DFT results

Task: estimate the HLE17 result for K₂PbTa₂O₇ in I4/mmm.
Answer: computed minimum direct band gap 2.967 eV

Task: estimate the PET-OMAD-S (machine-learned potential) result for In₄P₃Bi in I4̄2m.
Answer: elastic stiffness constant C44 33.21 GPa, Poisson's ratio (Voigt–Reuss–Hill average) 0.296, polycrystalline longitudinal elastic wave velocity v_l 3.913 km s⁻¹, transverse elastic wave velocity in the polycrystal 2.107 km s⁻¹ and elastic Debye temperature θ_D 230.6 K

Q: What does optB88-vdW give for PdIr₂Si₂ in P3̄m1?
A: The V/N is 15.1 Å^3/atom.

Task: estimate the r2SCAN meta-GGA result for BaMg₂Si₂O₇ in C2/c (biaxial ε_∥ = +1.5%, (001) plane).
Answer: energy relative to the unstrained structure 1.549 meV/atom and average of the two in-plane principal stresses (tension taken as positive) 1.193 GPa

Task: estimate the TPSS result for CdAg₃ in P6₃/mmc (biaxial ε_∥ = +1.5%, (0001) plane).
Answer: DOS within ~0.2 eV of E_F 0.265 states/eV per atom

Q: What does DFT (PBEsol) give for CaLaAg₂Pb₂ in P3̄m1?
A: The DOS within ~0.2 eV of E_F is 0.401 states/eV per atom, the G_VRH is 33.60 GPa, the Hill Young's modulus E_H is 83.88 GPa, the elastic stiffness constant C11 is 127.8 GPa, the elastic stiffness constant C12 is 45.39 GPa and the elastic stiffness constant C13 is 30.36 GPa.

Q: What does r2SCAN+rVV10 give for CrMn₃Te₈ in R3̄m?
A: The E_form is -0.40 eV atom⁻¹.

Task: estimate the HSE12s+SOC result for ordered CoGa₀.₈Al₀.₂ in P4/mmm (uniaxial strain ∥ [110]: +1.5%).
Answer: computed E_gap 0.00 eV

Task: estimate the DFT (PBEsol) result for ordered In₀.₄Al₀.₆P₀.₂As₀.₈ in Imm2.
Answer: lattice constant a 4.096 Å, cell parameter along the b axis 4.106 Å, lattice parameter c 28.95 Å, density 4.375 g/cm^3, average nearest-neighbor distance ⟨d_NN⟩ 2.476 Å and shortest Al–neighbor distance in the first coordination shell 2.406 Å

Task: estimate the mBEEF result for NbWMo2 in Fm-3m.
Answer: E_form -0.12 eV atom⁻¹

Q: What does PET-MAD-S 1.6 (machine-learned potential) give for Ga5N4P in R3m?
A: The bulk modulus is 153 GPa.

Task: estimate the r2SCAN meta-GGA result for In₄Al₃As₆Sb in R3m.
Answer: effective mass of electrons 0.06 m_0

Q: What does SOGGA give for FeSi in P21/c?
A: The V/N is 10.6 Å^3/atom.

Q: What does MACE-MPA-0 (machine-learned potential) give for Ir₂Ga₂Ge in P3̄m1 (remark: doubtful: it relaxed to a cell whose proportions differ from the given one's by over 8%)?
A: The G_VRH is 52.04 GPa, the Hill Young's modulus E_H is 141.8 GPa, the elastic stiffness constant C11 is 236.8 GPa, the elastic stiffness constant C12 is 132.3 GPa, the elastic stiffness constant C13 is 145.8 GPa and the elastic stiffness constant C33 is 229.9 GPa.

Task: estimate the r2SCAN meta-GGA result for In₃PAsSb in Pm (biaxial ε_∥ = +2%, (001) plane).
Answer: lattice constant a 7.747 Å, cell parameter along the b axis 4.459 Å, lattice parameter c 10.60 Å, density 5.189 g/cm^3, average nearest-neighbor distance ⟨d_NN⟩ 2.650 Å and shortest As–neighbor distance in the first coordination shell 2.632 Å

Q: What does HSE06 hybrid DFT give for Hf₅P₄ in I4/m?
A: The computed E_gap is 0.00 eV.

Q: What does r2SCAN meta-GGA give for TiTaFePt in F4̄3m (lattice parameters set to TiTaFeCo values)?
A: The elastic Debye temperature θ_D is 278.2 K.

Task: estimate the evGW0@r2SCAN result for CN in Pnnm.
Answer: computed minimum direct band gap 6.756 eV

Task: estimate the DFT-LDA result for UPt2Si2 in I4/mmm.
Answer: largest on-site spin moment 1.906 Bohr magnetons
In experiments on UPt2Si2 (P4/nmm), the ordered moment is 1.67 μB (for U).

Task: estimate the rVV10 result for CBrN in I4mm.
Answer: computed E_gap 4.38 eV

Task: estimate the DFT-LDA result for MgIn2Se2Te2 in C2 (-3.6% biaxial strain in the (001) plane, other dimensions held).
Answer: hole effective mass (harmonic mean over directions) 0.196 m_0

Task: estimate the rVV10 result for C₈H₆I₄ in P1̄ (external pressure of 6 GPa).
Answer: lowest optical-branch frequency at the BZ center (negative for an imaginary mode) 38.53 1/cm

Task: estimate the WC result for MoPt in Pmma (+1% axial strain along [100] at fixed cross-section).
Answer: DOS within ~0.2 eV of E_F 0.751 states/eV per atom and average electron speed at the Fermi level 3.683 10⁵ m/s

Q: What does MACE-MPA-0 (machine-learned potential) give for CaPbTe₂ in P4/mmm?
A: The bulk modulus is 37 GPa.

Q: What does DFT (PBEsol) give for ordered Ba₀.₅Ca₀.₅Zn in R3m?
A: The elastic Debye temperature θ_D is 160.2 K.

Task: estimate the DFT (PBEsol) result for BaIr₂Sn₅ in Immm.
Answer: V/N 24.6 Å^3/atom

Q: What does r2SCAN meta-GGA give for Ru₄CoNi₃ in Imm2 (external pressure of 10 GPa)?
A: The net magnetization is 0.18 μB/atom.

Task: estimate the optPBE-vdW result for NaAgTa₂N₄ in C2 (C2 atomic arrangement) (remark: doubtful: it includes the strain energy of another functional's geometry).
Answer: relative energy E_rel (reference: I4̄ ordering) 3.057 meV/atom

Q: What does r2SCAN meta-GGA give for HfMn2Ga5 in I4/mmm (no spin)?
A: The lattice constant a is 3.940 Å, the lattice parameter c is 14.94 Å, the density is 9.124 g/cm^3 and the average nearest-neighbor distance ⟨d_NN⟩ is 2.524 Å.

Q: What does MACE-MPA-0 (machine-learned potential) give for ZrVMoN₃ in I4mm?
A: The lowest optical-branch frequency at the BZ center (negative for an imaginary mode) is 80.47 1/cm.

Q: What does r2SCAN meta-GGA give for ordered HgIn₀.₅Al₀.₅Cl₂ in Cm?
A: The hole effective mass (harmonic mean over directions) is 0.236 m_0, the G_VRH is 2.51 GPa, the Hill Young's modulus E_H is 6.91 GPa, the Poisson's ratio (Voigt–Reuss–Hill average) is 0.379 and the polycrystalline longitudinal elastic wave velocity v_l is 1.689 km s⁻¹.

Task: estimate the DFT (PBEsol) result for MgZrN₂ in I4₁/amd.
Answer: V/N 11.3 Å^3/atom